PBEsol on HSE06 geometries predicts that a nearest-neighbor F(i)–P(Si) pair in 4H-carborundum (P6_3mc, no. 186) (4H polytype, charge +1, spin 1/2, on the quasi-cubic site of Si, about C1 symmetry, nucleus: P with 4 C at 1.77 to 1.84 Å, part of the defect, 1.77 Å from the atom with the most spin) (remark: this charge is never the stable one) has a spin density integrated over the atom's Voronoi cell of 0.015 electrons.
DD-PBE0 on HSE06 geometries predicts that In(P) in cubic indium monophosphide (F-43m, no. 216) (charge +2, spin 1, about C3v symmetry, nucleus: P with 4 In at 2.55 to 2.56 Å, 8.15 Å from the atom with the most spin, mean of 3 alike) (remark: the ground state is unsure) has a spin density integrated over the atom's Voronoi cell of 0.013 electrons.
PBEsol on HSE06 geometries gives a nearest-neighbor V(Al)–Y(Al) pair in α-aluminum(III) oxide (R-3c, no. 167) (charge 0, spin 1/2, about C1 symmetry, nucleus: Y with 7 O at 2.09 to 2.83 Å, part of the defect, 7.11 Å from the atom with the most spin) (remark: a lower, rearranged state exists) a spin density integrated over the atom's Voronoi cell of 0.000 electrons.
hybrid DFT (HSE06) gives a nearest-neighbor H(i)–Sr(Hf) pair in monoclinic hafnium(IV) oxide (P2_1/c, no. 14) (charge 0, spin 1/2, about C1 symmetry, nucleus: Hf with 7 O at 2.04 to 2.23 Å, 3.06 Å from the atom with the most spin) (remark: this charge is never the stable one) a spin density integrated over the atom's Voronoi cell of -0.004 electrons and an atomic d spin population ρ_d (PAW sphere) of -0.003 electrons.
PBEsol on HSE06 geometries predicts that a nearest-neighbor Se(As)–O(As) pair in cubic gallium monoarsenide (charge +1, spin 1/2, about Cs symmetry, nucleus: Se with 4 Ga at 2.54 to 2.58 Å, part of the defect, 2.58 Å from the atom with the most spin) (remark: this charge is never the stable one) has a spin density integrated over the atom's Voronoi cell of 0.049 electrons.
PBEsol on HSE06 geometries gives La on Zr's site next to N on O's site in ZrSiO4 (I41/amd) (charge +1, spin 1/2, about C1 symmetry, nucleus: Si with 3 O at 1.59 to 1.60 Å and 1 N at 1.81 Å, 1.81 Å from the atom with the most spin) (remark: a lower, rearranged state exists) a spin density integrated over the atom's Voronoi cell of 0.007 electrons.
hybrid DFT (HSE06) gives a nearest-neighbor Ti(Hf)–Sc(Hf) pair in hafnium zirconate (Pc, no. 7) (polar orthorhombic phase, Hf and Zr in alternate (001) planes, charge 0, spin 1/2, about C1 symmetry, nucleus: Ti with 7 O at 1.86 to 2.34 Å, part of the defect, 2.16 Å from the atom with the most spin) (remark: a lower, rearranged state exists) a spin density integrated over the atom's Voronoi cell of -0.032 electrons, a s-projected spin magnetization within the atom's PAW sphere of -0.001 electrons, a N_p↑ − N_p↓ in the atom's PAW sphere of -0.003 electrons and an atomic d spin population ρ_d (PAW sphere) of -0.031 electrons.
PBEsol on HSE06 geometries predicts that Re(Ti) in rutile titanium(IV) oxide (charge 0, spin 3/2, about D2h symmetry, nucleus: Ti with 6 O at 1.93 to 1.99 Å, 3.58 Å from the atom with the most spin, mean of 4 alike) has a spin density integrated over the atom's Voronoi cell of 0.043 electrons.
r2SCAN on HSE06 geometries predicts that Ag(Si) in diamond cubic elemental silicon (charge +1, spin 1, about Cs symmetry, nucleus: Si with 4 Si at 2.35 to 2.36 Å, 6.79 Å from the atom with the most spin, mean of 5 alike) (remark: the ground state is unsure) has a spin density integrated over the atom's Voronoi cell of 0.032 electrons.
hybrid DFT (HSE06) gives Sc(La) in hexagonal lanthanum sesquioxide (P-3m1, no. 164) (charge -1, spin 1/2, about Cs symmetry, nucleus: La with 7 O at 2.33 to 2.77 Å, 6.73 Å from the atom with the most spin, mean of 2 alike) (remark: the cell is far too small for this state) a spin density integrated over the atom's Voronoi cell of 0.004 electrons, an atomic d spin population ρ_d (PAW sphere) of 0.002 electrons and an atomic f spin population ρ_f (PAW sphere) of 0.001 electrons.
hybrid DFT (HSE06) gives Fe(Mg) in rock-salt magnesium monoxide (charge +2, spin 2, about D4h symmetry, nucleus: Fe with 6 O at 1.90 to 2.09 Å, part of the defect and with the most spin) a spin density integrated over the atom's Voronoi cell of 3.638 electrons, a s-projected spin magnetization within the atom's PAW sphere of 0.018 electrons, a N_p↑ − N_p↓ in the atom's PAW sphere of 0.025 electrons and an atomic d spin population ρ_d (PAW sphere) of 3.572 electrons.
r2SCAN on HSE06 geometries gives Ti(Zr) in m-zirconium(IV) oxide (charge -1, spin 1/2, about C1 symmetry, nucleus: Zr with 7 O at 2.06 to 2.29 Å, 3.43 Å from the atom with the most spin) a spin density integrated over the atom's Voronoi cell of 0.006 electrons.
hybrid DFT (HSE06) predicts that C on O's site next to interstitial K in α-quartz SiO2 (P3221) (charge 0, spin 1/2, about C1 symmetry, nucleus: Si with 3 O at 1.61 to 1.65 Å and 1 C at 1.84 Å, part of the defect, 1.84 Å from the atom with the most spin) has a spin density integrated over the atom's Voronoi cell of 0.022 electrons, a s-projected spin magnetization within the atom's PAW sphere of -0.005 electrons, a N_p↑ − N_p↓ in the atom's PAW sphere of -0.003 electrons and an atomic d spin population ρ_d (PAW sphere) of 0.009 electrons.
hybrid DFT (HSE06) gives P on Ge's site next to Sb on Si's site in zinc-blende SiGe (F-43m) (an ordered alloy, charge +1, spin 1/2, about C3v symmetry, nucleus: P with 3 Si at 2.29 Å and 1 Sb at 2.76 Å, part of the defect and with the most spin) a spin density integrated over the atom's Voronoi cell of 0.255 electrons, a s-projected spin magnetization within the atom's PAW sphere of 0.027 electrons, a N_p↑ − N_p↓ in the atom's PAW sphere of 0.127 electrons and an atomic d spin population ρ_d (PAW sphere) of 0.004 electrons.
PBEsol on HSE06 geometries predicts that a nearest-neighbor V(Ge)–C(Ge) pair in diamond-cubic germanium (Fd-3m, no. 227) (at the measured lattice, charge -1, spin 1/2, about Cs symmetry, nucleus: Ge with 4 Ge at 2.44 to 2.48 Å, 3.55 Å from the atom with the most spin, mean of 2 alike) (remark: sensitive to the k-mesh) has a spin density integrated over the atom's Voronoi cell of 0.035 electrons.
r2SCAN on HSE06 geometries predicts that a nearest-neighbor In(Zn)–Cu(Zn) pair in zincite (zinc monoxide) (charge +1, spin 1/2, about C1 symmetry, nucleus: Cu with 4 O at 1.91 to 2.14 Å, part of the defect and with the most spin) has a spin density integrated over the atom's Voronoi cell of 0.681 electrons.
r2SCAN on HSE06 geometries predicts that F on O's site next to a vacancy of Y in cubic Y2O3 (Ia-3) (charge -1, spin 1/2, on the Y site with 6 O at a mean 2.28 Å, about C1 symmetry, nucleus: Y with 6 O at 2.11 to 2.40 Å, 2.4 Å from the atom with the most spin) (remark: this charge is never the stable one) has a spin density integrated over the atom's Voronoi cell of -0.007 electrons.
r2SCAN on HSE06 geometries gives a nearest-neighbor H(i)–Cd(Ga) pair in 3C-gallium monophosphide (charge -1, spin 1/2, about C3v symmetry, nucleus: Cd with 4 P at 2.50 to 2.68 Å, part of the defect, 4.18 Å from the atom with the most spin) (remark: this charge is never the stable one) a spin density integrated over the atom's Voronoi cell of 0.157 electrons.
r2SCAN on HSE06 geometries gives interstitial Au in wurtzite GaN (P63mc) (charge +2, spin 1/2, about Cs symmetry, nucleus: Ga with 4 N at 1.90 to 2.01 Å and 1 Ga at 2.73 Å, 5.69 Å from the atom with the most spin) a spin density integrated over the atom's Voronoi cell of 0.000 electrons.
r2SCAN on HSE06 geometries gives a nearest-neighbor P(Si)–Hf(Si) pair in β-trisilicon tetranitride (P6_3/m, no. 176) (charge 0, spin 1/2, about C1 symmetry, nucleus: P with 4 N at 1.57 to 1.67 Å, part of the defect, 3.07 Å from the atom with the most spin) (remark: this charge is never the stable one) a spin density integrated over the atom's Voronoi cell of 0.026 electrons.
r2SCAN on HSE06 geometries predicts that S on C's site next to a vacancy of C in C (Fd-3m) (charge -1, spin 1/2, about D3d symmetry, nucleus: C with 4 C at 1.54 to 1.55 Å, 5.67 Å from the atom with the most spin, mean of 6 alike) has a spin density integrated over the atom's Voronoi cell of 0.004 electrons.
DD-PBE0 on HSE06 geometries predicts that Cr(Si) in sinoite (disilicon dinitride oxide) (charge -2, spin 2, about C1 symmetry, nucleus: Si with 1 O at 1.65 Å and 3 N at 1.65 to 1.76 Å, 3.03 Å from the atom with the most spin) has a spin density integrated over the atom's Voronoi cell of 0.012 electrons.
PBEsol on HSE06 geometries predicts that Rh(Sn) in rutile tin(IV) oxide (charge +1, spin 1, about D2h symmetry, nucleus: Sn with 6 O at 2.05 to 2.14 Å, 3.72 Å from the atom with the most spin, mean of 4 alike) has a spin density integrated over the atom's Voronoi cell of 0.001 electrons.